Calculated properties

According to DFT-PBEsol, BeMg₂Se₃ [Cc, No. 9] has a ΔH_f of -1.04 eV per atom.
At the DFT (LDA) level, InTi [Pmma, No. 51] (remark: doubtful: it includes the strain energy of another functional's geometry) shows a ΔH_f of -0.17 eV per atom.
At the r²SCAN+D3(BJ)-ATM level, Al₃PtTaTi [Amm2, No. 38] shows a ΔH_f of -0.60 eV per atom.
According to DFT-PBEsol, Ga4BP5 [I-4m2] has a ΔH_f of -0.28 eV per atom.
According to DFT (LDA), K2HfF4Cl2 [C2/m] (remark: doubtful: it includes the strain energy of another functional's geometry) has a ΔH_f of -3.19 eV per atom.
At the BEEF-vdW level, NiRhRuTa [Pmmm, No. 47] shows a ΔH_f of -0.38 eV per atom.
According to r²SCAN+SOC, Ti₂Ag₄SeSTe₄ [Cm, No. 8] has a ΔH_f of -0.49 eV per atom.
At the DFT (LDA) level, In₂SiGeO₆ [P31m, No. 157] shows a ΔH_f of -1.99 eV per atom.
At the DFT-PBEsol level, Ir₇PdSi₄ [I4̄2m, No. 121] shows a ΔH_f of -0.51 eV per atom.
At the r²SCAN+rVV10 level, TiTaWC₃ [P6̄, No. 174] shows a ΔH_f of -0.20 eV per atom.
According to DFT-PBEsol, HgCd₃Se₄ [P4̄3m, No. 215] has a ΔH_f of -0.47 eV per atom.
According to TM, ZrMoSn2S8 [C2/m] (remark: doubtful: it includes the strain energy of another functional's geometry) has a ΔH_f of -0.76 eV per atom.
According to SCAN, GaZnCaSr [Amm2, No. 38] (remark: doubtful: it includes the strain energy of another functional's geometry) has a ΔH_f of -0.35 eV per atom.
According to DFT-PBEsol, LaGe₅ [Immm, No. 71] has a ΔH_f of -0.36 eV per atom.
At the DFT-HSE06 level, Sn₃Si₂ [R3m, No. 160] shows a ΔH_f of 0.13 eV per atom.
At the HSE06+D3(BJ) level, VSTe [R3̄m, No. 166] shows a ΔH_f of -0.86 eV per atom.
According to DFT-r2SCAN, Al₃Ga₄P₄As₃ [R3m, No. 160] has a ΔH_f of -0.57 eV per atom.
At the r²SCAN+SOC level, Nb₃Ta₂HfN₆ [P6̄m2, No. 187] shows a ΔH_f of -1.36 eV per atom.
At the rVV10 level, VTlF₆ [R3̄m, No. 166] shows a ΔH_f of -2.68 eV per atom.
At the r²SCAN+D3(BJ) level, SbAsOS₂ [Cmc2₁, No. 36] shows a ΔH_f of -0.52 eV per atom.
According to r²SCAN+SOC, Sc2Ru3In [Cmmm] has a ΔH_f of -0.43 eV per atom.
At the DFT-HSE06 level, MoTa₂NbB₄ [Amm2, No. 38] shows a ΔH_f of -0.85 eV per atom.
At the r²SCAN+D3(BJ)-ATM level, CdCs₂S₂ [Ibam, No. 72] shows a ΔH_f of -1.26 eV per atom.
At the MACE-MPA-0 (machine-learned potential) level, Mo₃RuC₂N₂ [P3̄m1, No. 164] shows a ΔH_f of -0.04 eV per atom.